{"formula": "(Mg, Zr)-codoped wurtzite AlN (25% and 25% of cation sites, respectively) with alternating doped and undoped basal planes", "case": "Al24Mg12Zr12N48 supercell, cell shape and volume relaxed to zero stress", "xc": "r²SCAN+rVV10", "volume per cation site [Å3]": 24.36, "c/a ratio": 1.563, "u_avg (wurtzite internal parameter)": 0.3884}
{"formula": "B on Si's site with added H near the interface of nitrided SiO2 on the polar faces of 4H-SiC", "case": "3.7 Å from interface 1 into the 4H-SiC, Si-face (0001) 4H-SiC in contact with nitrided SiO2", "xc": "r2SCAN", "remark": "one site in one model; one charge is only metastable; the same calculation in HSE06 missed its lab check", "(0/-1) charge transition level above the VBM of 4H-SiC [eV]": 2.97}
{"formula": "CaF2", "sg": "Fm-3m, #225", "case": "H–H defect pair (H_i–H_i), charge 0, D3d symmetry, local vibrational mode: the highest of 3, mainly a stretch of H-H", "xc": "RPBE at r²SCAN's lattice", "harmonic frequency ω [1/cm]": 4533}
{"formula": "3/4-ML F-covered GaN(0001) (ML = one F per top Ga)", "case": "reaction Ga(OCH3)2* + F* + Si(CH3)3(OCH3)(g) → Ga(OCH3)3* + SiF(CH3)3(g) at a top Ga atom (originally bonded to 3 N and 3 F), periodic surface cell, 1.40 nm² in area", "xc": "r²SCAN+rVV10", "remark": "not checked against measurements; a state may be metastable; the polar slab has an unscreened field", "reaction energy of ligand uptake [eV]": -0.55}
{"formula": "amorphous indium gallium oxide with an atomic In:Ga ratio of 1:5", "case": "O atom (bonded to 1 In and 2 Ga; 3.66 Å from the defect) at interstitial H (charge +1; as a hydroxyl; nearest metals Ga at 2.3 Å, Ga at 2.5 Å, Ga at 2.6 Å, Ga at 3.0 Å and Ga at 3.2 Å)", "xc": "LAK on r²SCAN geometries", "remark": "such values missed their lab check; a learned potential made the glass", "¹⁷O C_Q [MHz]": 5.03}
{"formula": "bilayer of MoSiGeN4 (N-Ge-N-Mo-N-Si-N from the bottom) on WSi2N4 with its upper layer shifted 5/12 of the cell's long diagonal from AbBcBbA AcCbCcA stacking", "case": "sites lettered from the bottom, anions in capitals, strained to a common lattice, AbBcBbA BaAcAaB is at 1/3", "xc": "r²SCAN+rVV10", "remark": "not checked against measurements", "energy relative to AbBcBbA BaAcAaB stacking [meV per unit cell]": 14.43, "distance from the top atomic plane of the lower layer to the bottom atomic plane of the upper layer [Å]": 2.906, "dipole potential step (upper vacuum relative to lower vacuum) [mV]": 614.8}
{"formula": "reaction [VO(C2H5NO2)(OH)2(H2O)2]⁺ + C2H5NO2 ⇌ [VO2(C2H5NO2)2(H2O)]⁺ + 2 H2O in water", "case": "ligand, in any protonation state: glycinate", "xc": "ωB97M-V/SMD//B3LYP-D4 with no outer waters", "remark": "not checked against measurements, and ωB97M-V/SMD's mean absolute error on binding constants is 9.3 log units", "log_10 K (25 °C)": 5.1, "standard molar Gibbs energy of reaction at 25 °C [kJ/mol]": -29.2}
{"formula": "bare θ-TaN(0001), ending in Ta", "case": "Cl atom (in ClMo; bonded to Mo, and to 3 Ta of the surface) of reacted MoO2Cl2 (split into ClMo (on Ta), 2 × O (on Ta) and Cl (on Ta)), surface coverage 1.12 nm⁻²", "xc": "r²SCAN ΔSCF on r²SCAN+rVV10 geometries", "remark": "its lab check passed, but had no case like this; the surface is metastable, as it has a lower form; other products may be lower", "Cl 2p3/2 binding energy (referenced to the Fermi level, calibrated to one measured line) [eV]": 200.57}
{"formula": "4H-SiC", "sg": "P6_3mc, #186", "case": "Si–As defect pair (Si_C–As_Si), 4H polytype, charge 0, spin 1/2, on the hexagonal site of C and the quasi-cubic site of Si, about Cs symmetry, nucleus: Si with 3 Si at 2.16 to 2.18 Å and 1 As at 2.21 Å, part of the defect, 2.21 Å from the atom with the most spin", "xc": "PBEsol on HSE06 geometries", "remark": "this charge is never the stable one; rough, as it's sensitive to the k-mesh; the isotropic part lacks core polarization", "²⁹Si a_iso [MHz]": -22.3, "anisotropic HF interaction constant b for ²⁹Si (defined by A∥ = a + 2b) [MHz]": -1.17}
{"formula": "tetragonal P42/nmc Hf0.5Zr0.5O2 with Sc substituting 3.12% of the cation sites and F substituting 1.56% of the anion sites", "case": "fully relaxed, single Zr16Hf15ScO63F SQS", "xc": "r²SCAN+rVV10", "volume per cation site [Å3]": 33.28}
{"formula": "bixbyite In2O3", "sg": "Ia-3, #206", "case": "Ti–C defect pair (Ti_In–C_O), lowest-energy structure taken separately for each charge", "xc": "r2SCAN", "remark": "the supercell may bias an open shell's anisotropy; not checked against measurements", "lowest diagonal component of the elastic dipole tensor in its principal axes, for charge state +2 and a Fermi level at the valence band edge (positive if it swells the crystal) [eV]": -2.8, "intermediate principal value of the elastic dipole tensor (positive = expansive) for charge state +2, Fermi level at the VBM [eV]": -0.5, "largest principal elastic dipole component, q = +2, Fermi level referenced to and set at the VBM (positive sign for lattice dilation) [eV]": 5.0}
{"formula": "a-In-Ga-Sn-O (In:Ga:Sn = 1:1:1) containing an H_i defect", "xc": "HSE06 (relaxed in HSE06)", "remark": "a learned potential made the glass; not checked against measurements; leaves out levels buried in the valence band; some of its traps are shallow in r2SCAN, and may ionise in a larger cell", "site-to-site standard deviation of the filled KS defect state, q = -1, hydroxyl plus two trapped electrons [eV]": 0.40}
{"formula": "monoclinic ZrO2", "sg": "P2_1/c, #14", "case": "Fe on the Zr site, M_tot = 5 μ_B at q = +1, M_tot = 4 μ_B at q = 0", "xc": "HISS + one-dimensional multiphonon theory with HSE06 coupling", "remark": "the spin is unsure; a lower electronic state was found; the host also self-traps holes; near or past the s-wave limit, so it only shows fast capture; such values missed their lab check badly, and real capture can be far faster", "direct non-radiative multiphonon capture cross-section for holes at 300 K, defect initially in charge state 0 [cm²]": 4.6e-14}
{"formula": "a-InGaZnO (In:Ga:Zn = 4:1:1)", "case": "metal with a share of the trapped electrons at an O vacancy holding one H (charge -1; with two electrons trapped on metals)", "xc": "HSE06 on r²SCAN geometries", "remark": "such values missed their lab check, which had only other elements; a learned potential made the glass; most sites may ionize in a larger cell; some sites aren't minima in HSE06; some sites include a lasting rearrangement of the glass; most sites are probably less stable than at charge +1", "average of abs(C_Q) for indium-115 over the 4 sites where it is bound to 4 O and 1 H [MHz]": 202, "mean abs(C_Q) of ¹¹⁵In bonded to 5 O (4 sites) [MHz]": 213}
{"formula": "dissociation of adsorbed Mo(cyclo[C(CH2)CHCHCHCHCH]) into Mo* and cyclo[C(CH2)CHCHCHCHCH]* on Mo(110)", "xc": "harmonic transition-state theory on rev-vdW-DF2", "remark": "this method missed its lab check on barriers; an adsorbate's ring lies on the surface, and has nearly left its metal", "log10 of the rate constant of the forward reaction in s⁻¹ at 200 °C": 5.9, "log10 of the rate constant of the forward reaction in s⁻¹ at 300 °C": 7.1, "log10 of the rate constant of the forward reaction in s⁻¹ at 400 °C": 7.9}
{"formula": "t-phase (P42/nmc) ZrO2 with an uncompensated O-vacancy concentration of 3.12% of O sites", "case": "Zr32O62 supercell in its lowest-energy orientation, clamped to the +2% biaxially strained (111) plane of the polar phase", "xc": "HSE06 on r²SCAN+rVV10 geometries", "remark": "the same calculation in r2SCAN+rVV10 missed its lab check", "relative energy with respect to the ferroelectric Pca2_1 film [meV per formula unit]": 17.4}
{"formula": "interstitial O atom in the vicinity of the a-Al2O3/a-SiO2 interface", "case": "2.6 Å into the amorphous Al2O3 from interface 1, bonded to 1 Al + 1 Si at charge +1, bonded to 1 Al + 1 Si at charge -2, Fermi level at the VBM of amorphous Al2O3, against O2 molecules", "xc": "HISS", "remark": "one site in one model; the defect moves or rebonds away from this site; not checked against measurements", "E^f (q = +1) [eV]": 0.16, "E^f (q = 0) [eV]": 1.63}
{"formula": "SiH3SiHSiH3 adsorbed on the Si-terminated (112) surface of tetragonal WSi2 precovered with Si at 14.5 nm⁻²", "case": "slab area 1.24 × 10⁻¹⁴ cm² per cell", "xc": "RPBE//rev-vdW-DF2", "remark": "the same calculation in rev-vdW-DF2 missed its lab check on clean surfaces; an adsorbed state may be short-lived; the search may have missed a lower arrangement of the layer", "ΔE_form (ref. SiH4(g) and H2(g)) [eV]": -0.22, "ΔE_ads relative to the clean surface (positive = weaker adsorption) [eV]": 0.09}
{"formula": "HfO2", "sg": "Pca21", "case": "C on O's site next to La on Hf's site, charge -1, at a 4-fold site of O, C1 symmetry, atom: the defect's C, with 1 O, 3 Hf and 1 La as neighbours", "xc": "r2SCAN", "largest wavenumber from the one-atom partial Hessian (rest of the lattice frozen) [1/cm]": 846, "middle principal Einstein frequency of the atom with the rest of the lattice held fixed [1/cm]": 583, "lowest principal Einstein frequency of the atom with the rest of the lattice held fixed [1/cm]": 525}
{"formula": "initially clean Al(111) surface with O at a coverage of 1.2 × 10¹⁴ cm⁻²", "case": "recoil ejection of Al from the surface, kick along the outward normal to Al, 9 Al-Al and 1 Al-O bonds to the surface, 0.76 Å below the highest atom, 0.83 nm² cell at 0 K, one trajectory at 5.224 eV recoil", "xc": "r²SCAN molecular dynamics", "magnetization integrated over the atomic spheres of the Al at 8.76 fs [μB]": 0.00, "magnetization integrated over the atomic spheres of the Al at 18.08 fs [μB]": 0.00, "magnetization integrated over the atomic spheres of the Al at 26.19 fs [μB]": 0.00, "magnetization integrated over the atomic spheres of the Al at 36.62 fs [μB]": 0.00, "magnetization integrated over the atomic spheres of the Al at 48.27 fs [μB]": 0.00, "magnetization integrated over the atomic spheres of the Al at 59.4 fs [μB]": 0.00}
{"formula": "bare AlN(11-20)", "case": "reaction AlCl3(g) → AlCl2* + Cl* (dissociative adsorption; AlCl2 goes to the N atom and Cl to the Al atom) at two bonded surface atoms (bare Al and bare N), simulation box cross-sectional area: 1.07 nm2", "xc": "HSE06-D3(BJ)//r²SCAN+rVV10", "remark": "r2SCAN+rVV10 missed its lab check on barriers", "ΔE‡ relative to the adsorbed reactants [eV]": 2.98, "energy of the transition state with respect to the infinitely separated reactants [eV]": -1.12, "reverse activation energy from an intermediate [eV]": 2.92}
{"formula": "the gas-phase oxidative addition Ir(CH2CHCH2)(CO)3 + N2H4 → Ir(CH2CHCH2)(NH2)2(CO)3", "xc": "transition-state theory with Eckart tunneling on ωB97M-V//ωB97X-D3(BJ)", "remark": "this method missed its lab check on rates; may be far slower at low pressure", "log10 rate constant (cm3 molecule-1 s-1, 100 °C, high-P limit)": -47.2, "log10 rate constant (cm3 molecule-1 s-1, 200 °C, high-P limit)": -39.9, "log10 rate constant (cm3 molecule-1 s-1, 300 °C, high-P limit)": -35.1, "log10 rate constant (cm3 molecule-1 s-1, 400 °C, high-P limit)": -31.7}
{"formula": "heavily doped AlP (F-43m) with 1.56% substitution of Al by C ([C] = 3.8×10²⁰ cm⁻³)", "case": "without spin-orbit coupling, periodic arrangement of neutral dopant atoms, undoped bulk r2SCAN cell dimensions", "xc": "r2SCAN", "remark": "not checked against measurements", "calculated majority-spin in-gap impurity band centroid above the valence band edge [eV]": 1.50, "calculated offset from the valence band maximum to the bottom of the majority-spin in-gap dopant band [eV]": 1.25, "calculated upper edge of the majority-spin impurity band in the gap, measured from the valence band maximum [eV]": 1.58, "occupation of the spin-up (majority) impurity band in the bandgap [%]": 90, "in-gap IB weight on C (majority spin, ↑) [%]": 23, "in-gap IB weight on the NN atoms of C (majority spin, ↑) [%]": 40}
{"formula": "glassy HfSiO4", "case": "reaction Si-O + H2S → Si-SH + H-O of one molecule with one Si-O bond, one 1.61 Å Si–O bond picked for a low transition state and a low product, attacked Si bonded to 4 O, leaving O bonded to 1 Si and 1 Hf at 137° to the bond", "xc": "r²SCAN on r²SCAN+rVV10 geometries", "remark": "barely checked against measurements; a learned potential made the glass; other bonds change too; probably about 0.2 eV too low, to judge by coupled cluster on molecules; the search is unsure in glasses with a metal; the highest of 2 saddles; the attacked bond doesn't fully break; a higher saddle may lie on the way", "transition-state energy relative to the gas-phase molecule and pristine glass [eV]": 0.48}